Simulation summary

amorphous InGaZnO4 of low density (5.53 g/cm³), In atom (neighbours O at 2.12, 2.14, 2.16, 2.17 and 2.32 Å; nearest metal Zn at 3.07 Å; 5.14 Å from the defect) at an O vacancy holding one H (charge 0; as H on metal; the missing O was bonded to 4 In; nearest metals In at 2.1 Å, In at 2.2 Å, In at 2.6 Å, In at 2.7 Å and Ga at 3.6 Å) by LAK on r²SCAN geometries (remark: a learned potential made the glass; this form is never the stable one in HSE06) → atomic s spin population ρ_s in the PAW sphere 0.000 electrons, p component of the local spin magnetization in the PAW sphere -0.001 electrons, d component of the site-projected spin magnetisation (PAW sphere) 0.000 electrons
Ga2O3 in the amorphous phase, Ga atom (neighbours O at 1.87, 1.92, 1.92, 1.94 and 1.96 Å; nearest metal Ga at 2.84 Å; 4.3 Å from the defect) at interstitial H (charge 0; as a hydroxyl; nearest metals Ga at 2.1 Å, Ga at 2.4 Å, Ga at 2.6 Å, Ga at 2.9 Å and Ga at 3.4 Å) by HSE06 on r²SCAN geometries (remark: a learned potential made the glass; this form is never the stable one in HSE06) → atomic s spin population ρ_s in the PAW sphere 0.002 electrons, p component of the local spin magnetization in the PAW sphere 0.000 electrons, d component of the site-projected spin magnetisation (PAW sphere) 0.001 electrons
amorphous oxide with a metal composition of In:Ga:Zn = 1:1:4, In atom (neighbours O at 2.12, 2.15, 2.18 and 2.22 Å; nearest metal Zn at 3.06 Å; 1.7 Å from the defect) with the most spin in its sphere at an O vacancy (charge +1; the missing O was bonded to 2 In and 2 Zn; nearest metals In at 1.7 Å, Zn at 2.0 Å, Zn at 2.3 Å, Ga at 3.0 Å and In at 3.1 Å) by HSE06 on r²SCAN geometries (remark: a learned potential made the glass; this form is never the stable one in HSE06) → atomic s spin population ρ_s in the PAW sphere 0.093 electrons, p component of the local spin magnetization in the PAW sphere 0.070 electrons, d component of the site-projected spin magnetisation (PAW sphere) 0.010 electrons
amorphous gallium zinc oxide with an atomic Ga:Zn ratio of 1:1, Ga atom (neighbours O at 1.81, 1.83, 1.85 and 1.86 Å; nearest metal Zn at 3.05 Å; 4.11 Å from the defect) at an O vacancy (charge +1; the missing O was bonded to 2 Ga and 1 Zn; nearest metals Ga at 1.9 Å, Zn at 2.2 Å, Ga at 2.9 Å, Ga at 3.0 Å and Ga at 3.6 Å) by LAK on r²SCAN geometries (remark: a learned potential made the glass; this form is never the stable one in HSE06) → atomic s spin population ρ_s in the PAW sphere -0.002 electrons, p component of the local spin magnetization in the PAW sphere -0.002 electrons, d component of the site-projected spin magnetisation (PAW sphere) 0.001 electrons
amorphous indium gallium oxide with an atomic In:Ga ratio of 1:5, In atom (neighbours O at 2.09, 2.12, 2.17 and 2.44 Å; nearest metal Ga at 2.96 Å; 4.09 Å from the defect) with the most spin in its sphere at an O vacancy holding one H (charge 0; as H on metal; the missing O was bonded to 3 Ga; nearest metals Ga at 1.8 Å, Ga at 1.9 Å, Ga at 2.2 Å, Ga at 3.3 Å and In at 3.9 Å) by LAK on r²SCAN geometries (remark: a learned potential made the glass; the structure isn't a minimum in HSE06; this form is never the stable one in HSE06) → atomic s spin population ρ_s in the PAW sphere 0.177 electrons, p component of the local spin magnetization in the PAW sphere 0.089 electrons, d component of the site-projected spin magnetisation (PAW sphere) 0.004 electrons
amorphous oxide with a metal composition of In:Ga:Zn = 1:1:2, Ga atom (neighbours O at 1.81, 1.86 and 1.87 Å; nearest metal Ga at 2.88 Å; 1.53 Å from the defect) with the most spin in its sphere at an O vacancy (charge +1; the missing O was bonded to 2 Ga and 1 Zn; nearest metals Ga at 1.5 Å, Ga at 1.8 Å, Zn at 2.0 Å, In at 3.2 Å and Zn at 3.2 Å) by HSE06 on r²SCAN geometries (remark: a learned potential made the glass; the structure isn't a minimum in HSE06; this form is never the stable one in HSE06) → atomic s spin population ρ_s in the PAW sphere 0.065 electrons, p component of the local spin magnetization in the PAW sphere 0.106 electrons, d component of the site-projected spin magnetisation (PAW sphere) 0.011 electrons
amorphous oxide with a metal composition of In:Ga:Zn = 1:3:2, Ga atom (neighbours O at 1.82, 1.85, 1.94 and 1.94 Å; nearest metal Zn at 2.94 Å; 7.2 Å from the defect) at an O vacancy (charge +1; the missing O was bonded to 2 Ga and 1 Zn; nearest metals Zn at 2.0 Å, Ga at 2.3 Å, Ga at 2.4 Å, Ga at 3.0 Å and In at 3.4 Å) by r2SCAN meta-GGA (remark: a learned potential made the glass; this form is never the stable one in HSE06) → atomic s spin population ρ_s in the PAW sphere 0.003 electrons, p component of the local spin magnetization in the PAW sphere 0.002 electrons, d component of the site-projected spin magnetisation (PAW sphere) 0.001 electrons
amorphous In-Ga-Zn oxide (In:Ga:Zn = 5:1:3), Zn atom (neighbours O at 1.91, 1.96 and 1.97 Å; nearest metal Zn at 2.66 Å; 1.71 Å from the defect) at an O vacancy (charge +1; the missing O was bonded to 2 In and 2 Zn; nearest metals Zn at 1.7 Å, In at 2.1 Å, In at 2.2 Å, Zn at 2.9 Å and Zn at 3.4 Å) by r2SCAN meta-GGA (remark: a learned potential made the glass; the structure isn't a minimum in HSE06; it may ionize in a larger cell; this form is never the stable one in HSE06) → atomic s spin population ρ_s in the PAW sphere 0.039 electrons, p component of the local spin magnetization in the PAW sphere 0.040 electrons, d component of the site-projected spin magnetisation (PAW sphere) 0.003 electrons
amorphous In-Zn oxide (In:Zn = 1:3), In atom (neighbours O at 2.05, 2.07, 2.12, 2.28 and 2.29 Å; nearest metal Zn at 3.07 Å; 4.7 Å from the defect) at an O vacancy (charge +1; the missing O was bonded to 4 Zn; nearest metals Zn at 1.7 Å, Zn at 2.0 Å, Zn at 2.4 Å, Zn at 2.5 Å and Zn at 3.4 Å) by r2SCAN meta-GGA (remark: a learned potential made the glass; this form is never the stable one in HSE06) → atomic s spin population ρ_s in the PAW sphere 0.005 electrons, p component of the local spin magnetization in the PAW sphere 0.003 electrons, d component of the site-projected spin magnetisation (PAW sphere) 0.001 electrons
amorphous oxide with a metal composition of In:Ga:Zn = 2:3:1, Ga atom (neighbours O at 1.82, 1.84 and 1.94 Å; nearest metal In at 3.14 Å; 1.57 Å from the defect) with the most spin in its sphere at an O vacancy (charge +1; the missing O was bonded to 2 In and 1 Ga; nearest metals Ga at 1.6 Å, In at 2.5 Å, In at 2.6 Å, Zn at 2.9 Å and Ga at 2.9 Å) by LAK on r²SCAN geometries (remark: a learned potential made the glass; this form is never the stable one in HSE06) → atomic s spin population ρ_s in the PAW sphere 0.106 electrons, p component of the local spin magnetization in the PAW sphere 0.097 electrons, d component of the site-projected spin magnetisation (PAW sphere) 0.010 electrons
amorphous gallium zinc oxide with an atomic Ga:Zn ratio of 1:5, Ga atom (neighbours O at 1.84, 1.85 and 1.87 Å; nearest metal Zn at 2.91 Å; 1.74 Å from the defect) with the most spin in its sphere at an O vacancy (charge +1; the missing O was bonded to 1 Ga and 3 Zn; nearest metals Ga at 1.7 Å, Zn at 1.9 Å, Zn at 2.5 Å, Zn at 2.7 Å and Ga at 3.2 Å) by r2SCAN meta-GGA (remark: a learned potential made the glass; this form is never the stable one in HSE06) → atomic s spin population ρ_s in the PAW sphere 0.105 electrons, p component of the local spin magnetization in the PAW sphere 0.111 electrons, d component of the site-projected spin magnetisation (PAW sphere) 0.005 electrons
amorphous oxide with a metal composition of In:Ga:Zn = 4:1:1, O atom (neighbours In at 2.07 Å (which has 5 O), In at 2.08 Å (5 O), In at 2.14 Å (6 O); 2.42 Å from the defect) at an O vacancy (charge +1; the missing O was bonded to 3 In and 1 Zn; nearest metals In at 2.0 Å, In at 2.3 Å, Zn at 2.4 Å, In at 2.4 Å and Zn at 3.2 Å) by r2SCAN meta-GGA (remark: a learned potential made the glass; it may ionize in a larger cell; this form is never the stable one in HSE06) → atomic s spin population ρ_s in the PAW sphere 0.005 electrons, p component of the local spin magnetization in the PAW sphere 0.036 electrons